According to transition-state theory on RPBE//r²SCAN+rVV10, the reaction O-B(OEt)2* + H2O → O-B(OH)(OEt)* + EtOH (co-reactant's ligand exchange; following O-H* + B(OEt)3 → O-B(OEt)2* + EtOH; the grafted B is bonded to one O of the surface) on α-cristobalite SiO$_2$(101) at a hydroxyl coverage of 4.9 nm⁻² (one OH per silanol Si) (1.63 nm² supercell) (remark: r2SCAN+rVV10 missed its lab check on barriers) has a log_10 k(300 °C) for barrier crossing by the adsorbed reactant (k in s⁻¹) of 4.7 and a log_10 k(400 °C) for barrier crossing by the adsorbed reactant (k in s⁻¹) of 5.7.
According to PBEsol on HSE06 geometries, the Ti–O complex ($\mathrm{Ti_{Hf}}$–$\mathrm{O_{i}}$) in polar orthorhombic hafnium dioxide in Pca2$_1$, No. 29 (charge +1, spin 1/2, about C1 symmetry, nucleus: O with 3 Hf at 2.05 to 2.13 Å and 1 Ti at 2.70 Å, 2.52 Å from the atom with the most spin) (remark: this charge is never the stable one; the electron may be partly the host's own) has an isotropic hyperfine parameter a for ¹⁷O of -7.93 MHz, a ¹⁷O anisotropic HFCC A$_{aniso}$ (A∥ = A$_{iso}$ + 2A_aniso) of -5.78 MHz, a ¹⁷O NQCC of -1.20 MHz and a ∫(ρ↑ − ρ↓) dV over the atom's Voronoi cell of 0.035 electrons.